Simulation summary

(120)-oriented ordered Ba0.5Ca0.5Sn surface [Pmn21]
functional: r2SCAN
work function: 3.33 eV

(203)-oriented K3TiS3 surface [Cmce]
functional: r2SCAN
E_surf: 0.32 J m⁻²

TaWTcC2N [Amm2], interstitial H atom
functional: r2SCAN
binding energy of a single interstitial H atom: -1.27 eV
relaxation volume of one H interstitial: 2.6 Å^3
change in total magnetization of the cell upon insertion of one H atom: 0.00 μB

Gd2Mn2O7 [P21]
functional: r2SCAN
formation energy from the elements: -2.85 eV per atom

CuAuGa [P-62m]
functional: r2SCAN
incompressibility: 134 GPa

(001)-oriented Sc6Rh8Hg3 surface [P4/mmm]
functional: r2SCAN
remark: on (001), O next to Hg, H to Rh
energy of dissociatively adsorbed H2O with adjacent fragments, using the r²SCAN functional: 1.14 eV

K3NaCu4Se4 [P-3m1], gap: HSE06, wavelength: 589, thickness: 500
functional: r2SCAN with spin-orbit coupling, by independent particles and with the shift to HSE06's gap
spread in the absorption edge across light polarizations with SOC: 2.38 eV
absorption coefficient at 589 nm with SOC: 7.07 per μm
solar cell efficiency limit η_max at 500 nm absorber thickness including spin-orbit interaction: 32.8 %
ε∞ (IPA+SOC): 5.97

Nb35WN18 [Cm], dilute-limit W incorporation
functional: r2SCAN
solution energy E_sol of the solute: 0.90 eV
dopant ΔH_sol at saturation: 0.90 eV
change in supercell volume induced by a single dopant atom: -2.0 Å^3
dopant–vacancy binding energy: 0.43 eV

PdCd15Ge8Si8P32 [I-4]
functional: r2SCANh
calculated band gap including spin-orbit coupling: 0.98 eV
ρ_calc: 4.33 g/cm3
decomposition energy (negative if stable): 23 meV per atom

Ca15RuO16 [Im-3m]
functional: HSE06
calculated band gap including spin-orbit coupling: 3.59 eV

Ti9Ir7N2 [Pm-3m]
functional: r2SCAN
formation energy from the elements: -0.97 eV per atom

(001)-oriented LuThSi2 surface [C2/c]
functional: r2SCAN
work function: 2.66 eV

(10-14)-oriented CaPb(BO3)2 surface [R-3], on: cation
functional: r2SCAN
adsorption energy E_ads of H2O on a surface metal or metalloid cation: -1.07 eV
adsorption energy E_ads of NH3 on a surface metal or metalloid cation: -1.27 eV
adsorption energy difference (H2O minus NH3) at a metal or metalloid cation site: 0.20 eV

Ba5Mo4O15 [P-3m1]
functional: r2SCAN
net spin moment: 0.00 Bohr magnetons per atom

FeNi6Si [Fm-3m]
functional: r2SCAN
calculated energy band gap: 0.00 eV

(0001)-oriented Cs2Rb6K6Si4Te3F24 surface [R-3m]
functional: HSE06, as a correction to r2SCAN
HSE06 ionization potential of the most stable surface: 2.99 eV
E_vac − EC (HSE06): -0.01 eV

Sr6Zr3O10S2 [P21/c], (100) surface
functional: r2SCAN
ionization energy: 5.15 eV

Zr4Sb5 [P63/mcm]
functional: r2SCAN
ρ_calc: 7.69 g/cm3
decomposition energy (negative if stable): 196 meV per atom
E_coh per atom: 4.49 eV per atom
electronic density of states at the Fermi level N(EF): 0.63 per eV per atom

Rb2CdSn2S4 [Iba2], neutral Cd vacancy
functional: r2SCAN
ΔM_tot per vacancy: 2 μB

CsAcO2 [P63/mmc]
functional: r2SCAN+rVV10
calculated energy band gap: 3.23 eV

Cr3Mn13Si6 [P4mm]
functional: r2SCAN
formation energy from the elements: -0.23 eV per atom

copper peroxide (CuO2) [P21/c], (100) slab
functional: r2SCAN+U+rVV10
ionization energy: 5.54 eV

(10-1)-oriented Ru3Ga surface [C2/m]
functional: learned potential, on a structure that it relaxed and DFT didn't
MLIP adsorption energy of CO at the MLIP-relaxed geometry, without DFT relaxation: -1.86 eV

sanbornite (barium disilicate)
functional: r2SCAN+rVV10
incompressibility: 60 GPa